Relaxed structures from a DFT study of interstitial F in a stack of amorphous HfO2 and amorphous SiO2 between TiN(001) electrodes with 1.7 more O per nm²

They can include metastable forms and reference structures, such as a clean host or a free molecule. Learned potentials proposed many of the starting structures, and made any amorphous part.

A periodic cell (FHf35N65O122Si24Ti65), relaxed in r2SCAN:
312
Lattice="10.79 0 0 0 10.79 0 -0.2897 2.055 31.5144" pbc="T T T"
N 6.368 0.293 -0.001
N 3.915 1.936 0.033
N 9.697 5.265 0.028
N 4.671 8.548 0.012
N 2.238 10.225 0.023
Ti 4.309 10.621 0.047
Ti 5.943 2.313 0.138
N 8.047 2.739 0.068
Ti 3.465 4.012 0.123
Ti 0.986 5.684 0.11
Ti 5.1 6.484 0.088
Ti 2.635 8.137 0.121
N 8.468 0.707 2.049
N 7.622 4.793 2.046
Ti 7.24 6.886 2.024
N 9.283 7.326 2.025
N 6.799 8.989 2.019
Ti 8.894 9.434 2.027
N 0.163 9.835 2.029
Ti 6.413 0.29 2.102
Ti 10.541 1.107 2.059
N 1.805 1.516 2.066
Ti 3.856 1.907 2.117
N 5.965 2.337 2.108
Ti 8.091 2.746 2.07
N 10.121 3.168 2.058
Ti 1.371 3.533 2.115
N 3.46 3.993 2.106
Ti 5.57 4.408 2.131
Ti 9.662 5.222 2.093
N 0.965 5.655 2.084
Ti 3.029 6.061 2.106
N 5.112 6.481 2.058
Ti 0.529 7.782 2.105
N 2.625 8.16 2.095
Ti 4.713 8.571 2.11
Ti 2.198 10.275 2.089
N 4.3 10.643 2.094
N 7.09 6.702 3.955
Ti 6.748 9.054 4.023
N 8.968 9.565 4.018
Ti 9.331 7.273 4.096
N 10.536 1.115 4.222
Ti 5.956 2.306 4.207
N 8.04 2.751 4.231
N 1.384 3.58 4.221
Ti 3.442 4.003 4.21
N 5.538 4.395 4.224
Ti 7.623 4.818 4.246
N 9.683 5.257 4.223
Ti 0.975 5.67 4.214
N 3.052 6.079 4.24
Ti 5.125 6.493 4.186
N 0.553 7.744 4.216
Ti 2.643 8.157 4.207
N 4.739 8.569 4.237
N 2.221 10.239 4.241
N 6.387 11.038 4.238
Ti 8.459 0.693 4.277
Ti 1.827 1.512 4.285
N 3.877 1.924 4.251
Ti 10.11 3.186 4.255
Ti 0.153 9.827 4.25
Ti 4.308 10.638 4.255
F 7.962 8.119 5.26
Ti 1.36 3.581 6.343
N 3.458 4.011 6.326
Ti 5.554 4.447 6.319
Ti 9.677 5.249 6.337
N 5.156 6.504 6.33
Ti 0.556 7.754 6.348
N 8.449 0.667 6.387
Ti 10.516 1.07 6.358
N 1.799 1.514 6.378
Ti 3.881 1.955 6.414
N 5.955 2.337 6.353
Ti 8.015 2.769 6.427
N 10.095 3.168 6.395
N 7.617 4.838 6.376
N 0.983 5.666 6.358
Ti 3.101 6.084 6.4
N 2.651 8.159 6.356
Ti 4.759 8.564 6.369
N 0.131 9.809 6.38
Ti 2.205 10.229 6.415
N 4.297 10.645 6.382
Ti 6.388 11.037 6.386
Ti 8.898 9.411 6.467
Ti 7.175 6.858 6.6
N 9.403 7.232 6.605
N 6.688 9.074 6.693
Ti 1.741 1.572 8.436
Ti 5.92 2.352 8.443
Ti 3.441 4.018 8.38
N 5.511 4.416 8.386
Ti 0.937 5.669 8.445
Ti 5.142 6.495 8.437
Ti 2.662 8.161 8.444
N 8.903 9.407 8.439
Ti 4.316 10.603 8.398
Ti 8.429 0.68 8.473
N 3.84 1.933 8.546
Ti 10.114 3.212 8.457
N 1.36 3.613 8.454
Ti 7.62 4.748 8.49
N 9.709 5.212 8.452
N 3.061 6.077 8.538
N 0.602 7.744 8.471
N 4.725 8.592 8.459
Ti 0.166 9.771 8.478
N 6.343 11.082 8.524
N 10.528 1.105 8.565
N 8.015 2.733 8.638
N 7.223 6.885 8.605
Ti 9.397 7.284 8.576
Ti 6.755 9.11 8.667
N 2.255 10.237 8.718
O 5.822 2.477 10.498
O 7.572 4.745 10.54
O 2.878 8.064 10.463
O 0.201 9.896 10.505
O 8.522 11.462 10.52
O 1.664 1.906 10.613
O 3.121 4.016 10.581
O 1.007 5.792 10.591
O 5.177 6.442 10.579
O 9.229 7.085 10.605
Hf 3.845 2.093 10.704
O 10.086 3.037 10.708
Hf 3.245 6.102 10.698
O 7.159 8.882 10.677
Hf 7.166 6.758 10.765
Hf 7.762 2.744 10.955
Hf 10.592 0.998 11.117
Hf 2.151 9.787 11.079
O 3.959 10.834 11.238
Hf 1.023 3.931 11.416
Hf 10.492 7.051 12.086
Hf 7.928 10.136 12.085
O 1.39 8.178 12.43
O 6.822 1.139 12.496
O 1.316 11.096 12.526
O 2.637 5.502 12.646
O 10.492 5.027 12.662
O 9.437 1.086 12.753
O 3.858 2.148 12.759
O 9.393 8.8 12.784
O 7.979 3.462 12.878
O 7.161 6.65 12.88
O 6.117 9.514 12.976
O 5.106 4.463 13.189
Hf 4.927 11.191 13.213
O 1.394 3.145 13.477
Hf 6.861 4.83 13.849
Hf 2.328 7.161 13.873
O 4.177 7.702 13.861
Hf 3.394 3.914 13.992
Hf 8.051 1.75 14.126
O 10.509 6.963 14.226
Hf 6.133 7.906 14.202
Hf 1.841 1.059 14.324
O 3.357 10.375 14.293
O 8.229 10.402 14.422
Hf -0.127 4.706 14.648
Hf 9.837 8.981 14.795
O 0.222 10.727 15.024
O 5.96 11.635 14.957
O 3.524 2.093 15.109
O 9.679 2.921 15.084
O 1.816 5.474 15.059
O 6.778 3.231 15.214
O 6.077 6.162 15.258
O 1.737 8.384 15.411
O 8.561 5.179 15.513
O 8.008 8.119 15.492
O 4.211 4.26 15.845
O 5.525 9.083 15.809
Hf 3.536 9.219 16.125
O 1.272 2.036 16.236
O 8.194 1.447 16.272
Hf 5.113 2.291 16.288
Hf 7.136 10.313 16.277
O 3.485 7.047 16.531
Hf 10.257 1.124 16.57
O 10.327 7.886 16.72
Hf 8.211 3.496 16.812
O -0.029 5.304 16.764
Hf 1.411 6.809 16.831
Hf 5.01 5.736 16.889
Hf 8.627 6.714 16.915
O 9.204 10.094 16.93
O 3.135 10.894 16.973
O 6.223 3.925 17.544
O 6.08 11.592 17.542
O 6.734 6.783 17.727
O 9.882 2.779 17.762
Hf 2.237 1.596 17.998
O 4.098 2.565 18.132
O 0.511 11.076 18.132
O 1.485 8.472 18.197
O 7.007 9.36 18.172
O 8.68 4.978 18.285
Hf 10.316 9.221 18.41
O 4.143 9.004 18.534
Hf 0.072 4.307 18.616
O 1.609 5.802 18.649
O 4.475 6.244 18.783
O 9.142 7.476 19.002
O 1.504 3.126 19.096
Hf 5.75 7.961 19.076
O 7.528 2.156 19.181
Hf 5.805 3.104 19.34
Hf 7.034 11.019 19.343
Hf 2.53 9.195 19.729
O 9.009 10.353 19.921
O 2.725 11.336 19.881
Hf 2.949 5.755 20.131
Hf 8.418 5.948 20.138
O 5.329 12.029 20.154
O 0.457 9.315 20.391
O 7.038 4.343 20.575
O 4.581 4.51 20.649
O 10.164 4.804 20.564
O 6.314 6.703 20.644
O 6.304 9.405 20.616
O 3.071 7.607 20.719
Si 3.92 11.719 20.902
Si 10.015 10.048 21.185
Si 5.887 5.262 21.299
O 1.731 5.145 21.593
O 4.134 10.269 21.637
O 3.737 2.16 21.931
O 10.571 11.34 21.94
Si 0.3 4.553 21.969
Si 5.683 9.834 22.041
O 8.417 6.243 22.058
O 0.385 2.981 22.296
O 9.293 9.078 22.268
O 6.524 11.149 22.503
O 5.758 5.221 22.89
Si 0.444 1.555 23.009
O 5.643 8.747 23.219
O 10.376 5.194 23.273
O 1.976 11.904 23.34
Si 3.365 1.906 23.519
O 6.561 2.812 23.502
Si 8.934 5.896 23.536
O 0.647 8.476 23.601
Si 9.819 8.658 23.759
Si 6.225 12.056 23.838
O 3.191 9.208 24.02
Si 6.416 4.326 24.089
O 4.623 11.866 24.126
O 9.13 7.307 24.294
O 7.884 4.956 24.352
O 10.492 12.223 24.435
O 3.195 3.207 24.453
Si 4.618 8.573 24.461
Si 1.76 8.895 24.706
O 4.334 7.014 24.782
O 9.541 9.824 24.831
O 7.099 11.482 25.024
O 5.414 4.281 25.363
O 1.243 10.224 25.447
Si -0.221 10.928 25.435
Si 3.864 3.936 25.761
O 1.963 7.673 25.754
O 5.147 9.203 25.854
Si 3.297 6.801 26.037
O 2.971 5.248 26.059
Si 7.162 11.59 26.649
O 7.877 2.218 26.926
O 10.254 11.359 26.923
O 7.871 10.217 27.128
O 3.783 3.146 27.151
O 5.624 11.743 27.152
O 4.014 7.381 27.38
Si 4.928 8.733 27.419
O 8.228 4.822 27.532
O 8.679 7.51 27.578
O 1.713 12.467 27.584
O 10.191 3.027 27.785
Si 8.591 3.281 27.932
Si 0.136 12.387 27.985
O 6.328 8.478 28.137
Si 7.917 8.891 28.087
Si 2.834 2.565 28.345
O 4.169 9.903 28.265
Si 8.544 6.127 28.482
Si 5.002 11.29 28.579
O 3.924 12.399 29.183
O 8.095 2.937 29.425
O 2.085 3.524 29.379
O 9.803 5.644 29.402
O 8.686 9.294 29.442
O 7.334 6.484 29.504
O 6.248 11.076 29.536
O -0.052 11.817 29.458
Ti 8.156 2.777 31.242
Ti 9.888 5.282 31.235
Ti 1.61 3.576 31.254
Ti 7.268 6.832 31.308
Ti 8.974 9.335 31.257
Ti -0.142 11.865 31.292
Ti 6.482 11.08 31.402
N 10.269 3.183 31.471
N 1.125 5.642 31.484
N 5.229 6.459 31.5
N 2.757 8.127 31.471
N 6.86 8.901 31.5
N 0.273 9.773 31.49
N 8.58 11.487 31.485

A periodic cell (FHf35N65O122Si24Ti65), relaxed in r2SCAN:
312
Lattice="10.79 0 0 0 10.79 0 -0.2897 2.055 31.5144" pbc="T T T"
N 6.375 0.291 0.022
N 3.924 1.938 0.033
N 5.531 4.406 0.007
N 9.684 5.272 0.047
N 7.184 6.871 0.04
N 4.68 8.539 0.043
Ti 5.962 2.33 0.148
N 8.044 2.738 0.079
Ti 3.485 3.998 0.128
Ti 1.002 5.678 0.094
Ti 5.121 6.478 0.128
Ti 2.649 8.118 0.094
Ti 4.285 10.626 0.062
Ti 10.524 1.114 2.044
Ti 8.848 9.414 2.046
N 0.146 9.821 2.001
Ti 6.399 0.267 2.122
N 8.458 0.701 2.056
N 1.81 1.506 2.057
Ti 3.855 1.904 2.113
N 5.967 2.337 2.115
Ti 8.09 2.746 2.097
N 10.122 3.171 2.054
Ti 1.382 3.514 2.106
N 3.475 3.987 2.108
Ti 5.589 4.409 2.149
N 7.624 4.817 2.091
Ti 9.677 5.227 2.1
N 0.98 5.637 2.066
Ti 3.051 6.06 2.096
N 5.137 6.487 2.104
Ti 7.233 6.917 2.105
N 9.275 7.321 2.068
Ti 0.51 7.748 2.073
N 2.643 8.151 2.067
Ti 4.729 8.581 2.124
N 6.779 8.979 2.054
Ti 2.224 10.263 2.073
N 4.309 10.642 2.101
N 0.74 7.603 4.038
N 8.684 9.515 4.026
Ti 0.221 9.916 4.018
N 10.533 1.091 4.23
Ti 5.972 2.345 4.213
N 8.039 2.749 4.242
Ti 10.106 3.151 4.241
N 1.396 3.57 4.22
Ti 3.468 3.975 4.211
N 5.551 4.41 4.236
N 9.693 5.246 4.225
Ti 1.004 5.64 4.184
N 3.074 6.063 4.236
Ti 5.146 6.477 4.205
N 7.231 6.902 4.239
Ti 9.241 7.261 4.197
Ti 2.66 8.139 4.227
N 4.725 8.565 4.228
Ti 6.775 8.989 4.199
Ti 4.276 10.658 4.216
N 6.368 11.06 4.234
Ti 8.458 0.688 4.289
Ti 1.811 1.51 4.309
N 3.883 1.923 4.251
Ti 7.629 4.823 4.268
N 2.212 10.228 4.252
F 10.18 8.679 5.287
N 5.957 2.332 6.346
N 3.462 3.999 6.328
Ti 5.536 4.41 6.317
Ti 9.688 5.228 6.338
N 5.137 6.483 6.331
N 2.651 8.154 6.348
Ti 4.733 8.563 6.34
Ti 6.395 11.039 6.347
N 8.459 0.664 6.385
Ti 10.532 1.098 6.402
N 1.811 1.528 6.398
Ti 3.894 1.935 6.429
Ti 8.02 2.734 6.411
N 10.1 3.161 6.409
Ti 1.373 3.604 6.353
N 7.615 4.808 6.372
N 0.981 5.672 6.353
Ti 3.075 6.072 6.398
Ti 7.188 6.881 6.401
Ti 0.646 7.678 6.428
N 6.81 8.978 6.404
Ti 8.781 9.422 6.444
Ti 2.245 10.238 6.418
N 4.31 10.644 6.38
N 9.198 7.182 6.528
N 0.308 9.992 6.687
Ti 5.928 2.342 8.438
Ti 3.453 4.016 8.384
N 5.518 4.41 8.376
N 9.695 5.205 8.44
Ti 5.157 6.481 8.411
Ti 2.705 8.175 8.44
N 4.77 8.574 8.43
N 8.879 9.378 8.433
Ti 4.379 10.594 8.402
Ti 8.423 0.659 8.468
Ti 1.76 1.574 8.462
Ti 10.107 3.217 8.48
N 1.358 3.616 8.469
Ti 7.598 4.766 8.463
Ti 0.929 5.662 8.462
N 3.075 6.076 8.546
Ti 9.323 7.264 8.509
N 0.579 7.726 8.459
N 6.367 11.042 8.493
N 10.528 1.122 8.607
N 3.863 1.923 8.552
N 8.016 2.736 8.628
N 7.21 6.881 8.572
Ti 6.796 9.02 8.583
Ti 0.118 9.738 8.568
N 2.286 10.233 8.773
O 5.836 2.477 10.49
O 7.569 4.756 10.518
O 5.188 6.436 10.54
O 2.918 8.073 10.471
O 8.521 11.469 10.516
O 1.674 1.927 10.63
O 3.139 4.023 10.577
O 1.013 5.804 10.583
O 9.222 7.087 10.572
O 7.144 8.894 10.624
O 0.205 9.896 10.553
Hf 3.861 2.1 10.706
O 10.088 3.053 10.712
Hf 3.255 6.109 10.7
Hf 7.171 6.771 10.758
Hf 7.773 2.758 10.944
Hf 10.602 1.014 11.124
Hf 2.183 9.796 11.075
O 3.981 10.842 11.246
Hf 1.038 3.942 11.419
Hf 10.482 7.062 12.062
Hf 7.912 10.136 12.053
O 1.386 8.173 12.413
O 6.822 1.137 12.493
O 1.335 11.109 12.529
O 2.624 5.495 12.638
O 10.491 5.04 12.65
O 9.441 1.097 12.75
O 3.88 2.16 12.76
O 9.373 8.801 12.764
O 7.974 3.47 12.866
O 7.156 6.658 12.863
O 6.113 9.511 12.957
O 5.098 4.484 13.178
Hf 4.929 11.194 13.216
O 1.395 3.151 13.474
Hf 6.854 4.836 13.838
O 4.172 7.694 13.84
Hf 2.318 7.164 13.863
Hf 3.393 3.914 13.987
Hf 8.049 1.752 14.115
O 10.503 6.976 14.209
Hf 6.124 7.911 14.194
Hf 1.839 1.054 14.331
O 3.358 10.374 14.292
O 8.224 10.406 14.417
Hf -0.134 4.719 14.636
Hf 9.822 8.985 14.777
O 0.213 10.726 15.024
O 5.959 11.638 14.957
O 3.521 2.094 15.107
O 9.675 2.934 15.075
O 1.807 5.482 15.055
O 6.772 3.238 15.199
O 6.073 6.167 15.248
O 1.741 8.385 15.404
O 8.557 5.191 15.498
O 8.003 8.123 15.486
O 4.21 4.261 15.839
O 5.521 9.088 15.797
Hf 3.533 9.22 16.128
O 1.265 2.038 16.238
O 8.19 1.457 16.26
Hf 5.112 2.294 16.286
Hf 7.133 10.319 16.274
O 3.484 7.047 16.528
Hf 10.25 1.126 16.57
O 10.323 7.899 16.708
Hf 8.214 3.509 16.79
O -0.042 5.317 16.757
Hf 1.406 6.814 16.825
Hf 5.009 5.737 16.883
Hf 8.627 6.722 16.91
O 9.189 10.104 16.941
O 3.126 10.896 16.968
O 6.226 3.916 17.537
O 6.082 11.599 17.543
O 6.73 6.784 17.721
O 9.874 2.784 17.754
Hf 2.233 1.598 17.997
O 4.094 2.564 18.128
O 0.504 11.079 18.131
O 1.48 8.473 18.192
O 6.993 9.357 18.167
O 8.673 4.981 18.276
Hf 10.311 9.225 18.407
O 4.136 9.003 18.527
Hf 0.066 4.311 18.608
O 1.607 5.8 18.638
O 4.471 6.239 18.777
O 9.14 7.476 18.994
O 1.496 3.128 19.093
Hf 5.742 7.957 19.072
O 7.529 2.143 19.202
Hf 5.81 3.095 19.335
Hf 7.029 11.01 19.346
Hf 2.523 9.19 19.727
O 9.004 10.344 19.921
O 2.718 11.331 19.877
Hf 2.944 5.746 20.122
Hf 8.411 5.948 20.131
O 5.321 12.021 20.15
O 0.453 9.311 20.39
O 7.035 4.341 20.569
O 4.577 4.503 20.642
O 10.157 4.802 20.556
O 6.309 6.699 20.638
O 6.296 9.399 20.617
O 3.069 7.599 20.711
Si 3.912 11.714 20.898
Si 10.01 10.042 21.185
Si 5.882 5.257 21.292
O 1.724 5.14 21.584
O 4.126 10.265 21.636
O 3.728 2.155 21.926
O 10.565 11.336 21.94
Si 0.293 4.549 21.963
Si 5.674 9.829 22.042
O 8.411 6.242 22.052
O 0.374 2.978 22.295
O 9.288 9.074 22.269
O 6.515 11.143 22.506
O 5.751 5.217 22.883
Si 0.435 1.552 23.01
O 5.634 8.744 23.221
O 10.369 5.193 23.265
O 1.967 11.901 23.339
Si 3.356 1.905 23.513
O 6.556 2.808 23.498
Si 8.927 5.895 23.53
O 0.641 8.477 23.604
Si 9.813 8.656 23.76
Si 6.217 12.054 23.838
O 3.184 9.208 24.024
Si 6.409 4.323 24.084
O 4.614 11.868 24.126
O 7.877 4.955 24.346
O 9.124 7.304 24.292
O 3.185 3.211 24.439
O 10.485 12.219 24.437
Si 4.61 8.57 24.464
Si 1.753 8.895 24.711
O 4.327 7.011 24.784
O 9.534 9.821 24.833
O 7.088 11.483 25.028
O 5.405 4.275 25.357
Si -0.229 10.927 25.441
O 1.236 10.222 25.453
Si 3.853 3.931 25.752
O 1.955 7.67 25.756
O 5.138 9.2 25.858
Si 3.289 6.797 26.039
O 2.966 5.243 26.062
Si 7.157 11.587 26.652
O 7.869 2.216 26.934
O 10.239 11.354 26.928
O 3.762 3.124 27.133
O 7.86 10.21 27.128
O 5.621 11.738 27.163
O 4.003 7.377 27.383
Si 4.916 8.73 27.423
O 8.213 4.818 27.56
O 8.666 7.502 27.585
O 1.693 12.448 27.611
O 10.179 3.017 27.805
Si 8.579 3.275 27.947
Si 0.113 12.369 28.012
O 6.315 8.476 28.144
Si 7.904 8.884 28.087
Si 2.824 2.554 28.34
O 4.154 9.901 28.266
Si 8.535 6.127 28.505
Si 4.989 11.285 28.584
O 3.919 12.399 29.183
O 8.074 2.923 29.436
O 2.088 3.536 29.366
O 9.795 5.646 29.422
O 8.672 9.292 29.442
O 7.335 6.502 29.533
O -0.091 11.799 29.479
O 6.225 11.06 29.552
Ti 1.597 3.574 31.221
Ti 8.137 2.769 31.252
Ti 9.877 5.26 31.254
Ti 7.292 6.844 31.342
Ti 8.929 9.335 31.253
Ti -0.118 11.876 31.334
Ti 6.494 11.066 31.405
N 10.269 3.189 31.457
N 1.132 5.635 31.486
N 2.769 8.122 31.462
N 0.292 9.745 31.485
N 8.538 11.465 31.502
N 1.952 12.278 31.501

A periodic cell (FHf35N65O122Si24Ti65), relaxed in r2SCAN:
312
Lattice="10.79 0 0 0 10.79 0 -0.2897 2.055 31.5144" pbc="T T T"
N 6.373 0.297 0.014
N 3.928 1.951 0.022
N 8.036 2.752 0.047
N 9.685 5.303 0.022
N 7.179 6.888 0.033
N 4.68 8.559 0.024
N 8.848 9.426 -0.001
N 2.243 10.233 -0.001
Ti 4.295 10.628 0.042
Ti 5.966 2.337 0.131
Ti 3.473 4.029 0.106
Ti 0.99 5.695 0.089
Ti 5.12 6.504 0.111
Ti 2.638 8.139 0.106
Ti 10.533 1.101 2.042
N 1.81 1.522 2.027
N 10.124 3.184 1.966
N 9.274 7.346 2.049
N 0.145 9.826 2.019
Ti 6.415 0.276 2.111
N 8.46 0.695 2.052
Ti 3.853 1.915 2.096
N 5.966 2.345 2.093
Ti 8.071 2.759 2.074
Ti 1.389 3.546 2.083
N 3.475 4.009 2.082
Ti 5.595 4.431 2.128
N 7.62 4.837 2.068
Ti 9.65 5.272 2.085
N 0.972 5.678 2.06
Ti 3.053 6.083 2.09
N 5.135 6.508 2.089
Ti 7.23 6.922 2.084
Ti 0.517 7.79 2.096
N 2.629 8.172 2.081
Ti 4.727 8.596 2.118
N 6.797 8.994 2.059
Ti 8.869 9.413 2.071
Ti 2.197 10.282 2.073
N 4.305 10.652 2.084
Ti 10.1 3.191 3.988
Ti 8.446 0.708 4.239
N 10.527 1.119 4.169
Ti 1.808 1.533 4.235
N 3.88 1.937 4.224
Ti 5.979 2.333 4.171
N 8.059 2.766 4.239
N 1.369 3.594 4.206
Ti 3.449 4.025 4.178
N 5.555 4.428 4.206
N 9.691 5.255 4.201
Ti 0.973 5.672 4.197
N 3.055 6.091 4.22
Ti 5.139 6.517 4.182
N 7.212 6.917 4.214
Ti 9.262 7.327 4.206
N 0.564 7.748 4.19
Ti 2.652 8.156 4.194
N 4.728 8.577 4.213
Ti 6.794 9.007 4.194
N 8.866 9.408 4.183
Ti 0.169 9.811 4.157
N 2.226 10.241 4.22
Ti 4.29 10.644 4.217
N 6.383 11.06 4.216
Ti 7.65 4.822 4.258
Ti 10.551 0.908 6.182
F 10.095 3.269 6.177
N 8.446 0.688 6.325
N 1.809 1.538 6.323
N 5.943 2.337 6.324
Ti 1.536 3.631 6.312
N 3.475 4.017 6.294
Ti 5.498 4.439 6.289
N 7.629 4.823 6.343
Ti 9.669 5.433 6.283
N 0.969 5.671 6.315
N 5.137 6.508 6.304
N 9.281 7.349 6.35
Ti 0.585 7.788 6.303
N 2.66 8.17 6.32
Ti 4.741 8.576 6.305
Ti 8.865 9.376 6.31
N 0.16 9.8 6.35
N 4.306 10.642 6.344
Ti 6.381 11.024 6.315
Ti 3.922 1.935 6.389
Ti 7.864 2.735 6.399
Ti 3.072 6.097 6.369
Ti 7.191 6.913 6.363
N 6.803 8.986 6.37
Ti 2.233 10.244 6.402
N 10.368 1.702 7.966
Ti 8.441 0.655 8.441
Ti 1.638 1.578 8.397
Ti 5.938 2.349 8.432
N 1.327 3.655 8.443
Ti 3.457 4.042 8.373
N 5.523 4.424 8.358
Ti 7.571 4.781 8.419
N 9.691 5.234 8.356
Ti 0.939 5.706 8.409
Ti 5.169 6.534 8.385
N 0.587 7.725 8.44
Ti 2.693 8.164 8.408
N 4.776 8.588 8.393
N 8.898 9.386 8.4
Ti 4.36 10.582 8.364
N 6.399 11.057 8.45
N 3.804 1.924 8.525
N 3.08 6.091 8.522
N 7.226 6.906 8.537
Ti 9.312 7.337 8.472
Ti 6.831 9.042 8.547
Ti 0.171 9.672 8.509
N 8.016 2.773 8.669
N 2.28 10.219 8.705
Ti 10.083 3.391 8.888
N 10.616 0.882 9.054
O 2.933 8.071 10.43
O 8.469 0.701 10.543
O 5.784 2.477 10.481
O 3.168 4.042 10.54
O 7.565 4.763 10.505
O 5.197 6.457 10.518
O 9.241 7.099 10.53
O 1.023 5.814 10.581
O 7.143 8.901 10.602
O 0.218 9.83 10.578
O 1.66 2.013 10.729
Hf 3.81 2.084 10.682
Hf 3.269 6.113 10.679
Hf 7.186 6.771 10.733
O 10.093 3.092 10.829
Hf 7.697 2.735 10.953
Hf 2.173 9.755 11.071
Hf 10.632 0.984 11.232
O 3.955 10.845 11.25
Hf 1.12 3.981 11.511
Hf 10.488 7.082 12.041
Hf 7.886 10.14 12.04
O 1.422 8.148 12.401
O 6.787 1.148 12.501
O 2.603 5.441 12.622
O 1.355 11.073 12.563
O 10.498 5.072 12.675
O 9.406 1.069 12.799
O 3.86 2.173 12.753
O 7.157 6.662 12.849
O 9.362 8.808 12.754
O 7.955 3.46 12.873
O 6.085 9.516 12.947
O 5.099 4.49 13.2
Hf 4.907 11.205 13.216
O 1.38 3.156 13.537
Hf 6.865 4.845 13.841
O 4.18 7.635 13.792
Hf 2.319 7.144 13.869
Hf 3.406 3.9 14.012
Hf 8.014 1.745 14.132
O 10.527 7.01 14.204
Hf 6.113 7.91 14.175
O 3.37 10.358 14.316
Hf 1.854 1.026 14.377
O 8.196 10.389 14.432
Hf -0.13 4.703 14.647
Hf 9.805 8.979 14.77
O 0.213 10.709 15.047
O 5.958 11.637 14.964
O 3.536 2.079 15.112
O 9.664 2.928 15.09
O 1.814 5.476 15.063
O 6.767 3.245 15.214
O 6.078 6.172 15.253
O 1.774 8.375 15.405
O 8.562 5.191 15.499
O 8.004 8.111 15.492
O 5.515 9.073 15.792
O 4.211 4.249 15.863
O 1.264 2.033 16.249
Hf 3.539 9.212 16.171
O 8.181 1.453 16.275
Hf 5.121 2.286 16.305
Hf 7.125 10.306 16.281
O 3.494 7.034 16.535
Hf 10.241 1.123 16.579
O 10.331 7.902 16.709
Hf 8.217 3.508 16.797
O -0.04 5.317 16.758
Hf 1.411 6.812 16.826
Hf 5.021 5.731 16.888
Hf 8.635 6.722 16.914
O 9.179 10.104 16.959
O 3.112 10.905 16.97
O 6.23 3.909 17.553
O 6.076 11.587 17.553
O 6.74 6.776 17.736
O 9.879 2.783 17.764
Hf 2.228 1.601 18.014
O 4.095 2.557 18.143
O 0.5 11.081 18.143
O 1.493 8.48 18.184
O 6.988 9.347 18.174
O 8.679 4.979 18.281
Hf 10.315 9.223 18.409
O 4.135 9.003 18.513
Hf 0.066 4.314 18.613
O 1.605 5.807 18.642
O 4.476 6.235 18.781
O 9.15 7.474 18.996
O 1.501 3.139 19.104
Hf 5.739 7.952 19.077
O 7.53 2.137 19.21
Hf 5.812 3.09 19.35
Hf 7.034 11.004 19.351
Hf 2.526 9.189 19.729
O 9.008 10.336 19.926
O 2.72 11.328 19.884
Hf 2.947 5.743 20.123
Hf 8.411 5.95 20.133
O 5.325 12.014 20.156
O 0.461 9.303 20.391
O 7.037 4.341 20.577
O 4.579 4.504 20.649
O 10.158 4.804 20.559
O 6.312 6.7 20.644
O 6.295 9.395 20.618
O 3.084 7.6 20.707
Si 3.916 11.711 20.903
Si 10.018 10.036 21.187
Si 5.883 5.259 21.298
O 1.727 5.144 21.586
O 4.127 10.262 21.641
O 3.731 2.157 21.925
O 10.577 11.33 21.937
Si 0.297 4.549 21.963
Si 5.677 9.828 22.044
O 8.418 6.244 22.054
O 0.38 2.976 22.288
O 9.295 9.069 22.271
O 6.519 11.144 22.503
O 5.754 5.223 22.889
Si 0.442 1.551 23.005
O 5.643 8.744 23.223
O 10.374 5.188 23.267
O 1.973 11.904 23.34
Si 3.361 1.909 23.514
O 6.558 2.812 23.49
Si 8.933 5.893 23.531
O 0.648 8.473 23.604
Si 9.821 8.652 23.763
Si 6.221 12.057 23.834
O 3.191 9.206 24.019
Si 6.414 4.324 24.084
O 4.619 11.871 24.123
O 7.882 4.953 24.346
O 9.132 7.3 24.295
O 3.191 3.217 24.438
O 10.488 12.219 24.43
Si 4.617 8.573 24.464
Si 1.761 8.895 24.709
O 4.338 7.014 24.788
O 9.542 9.82 24.833
O 7.095 11.49 25.022
O 5.413 4.275 25.358
O 1.244 10.225 25.446
Si -0.222 10.927 25.435
Si 3.86 3.935 25.752
O 1.966 7.674 25.758
O 5.141 9.21 25.855
Si 3.3 6.802 26.043
O 2.976 5.248 26.065
Si 7.167 11.597 26.647
O 7.881 2.227 26.921
O 10.25 11.359 26.922
O 3.77 3.127 27.13
O 7.871 10.221 27.121
O 5.631 11.748 27.16
O 4.014 7.386 27.384
Si 4.927 8.74 27.421
O 8.229 4.828 27.55
O 8.685 7.516 27.583
O 1.704 12.45 27.605
O 10.189 3.021 27.803
Si 8.59 3.285 27.939
Si 0.124 12.373 28.004
O 6.329 8.487 28.134
Si 7.919 8.896 28.083
Si 2.832 2.558 28.337
O 4.169 9.91 28.269
Si 8.558 6.135 28.498
Si 5.005 11.294 28.584
O 3.929 12.407 29.182
O 8.077 2.923 29.424
O 2.091 3.537 29.362
O 9.801 5.654 29.425
O 8.677 9.313 29.44
O 7.337 6.514 29.508
O 6.244 11.076 29.55
O -0.076 11.797 29.47
Ti 8.149 2.778 31.239
Ti 1.596 3.595 31.217
Ti 9.869 5.275 31.285
Ti 7.291 6.857 31.305
Ti 8.953 9.356 31.252
Ti -0.143 11.888 31.316
N 10.27 3.176 31.436
Ti 6.498 11.085 31.408
N 1.145 5.658 31.459
N 5.239 6.484 31.504
N 2.759 8.144 31.457
N 0.271 9.773 31.494
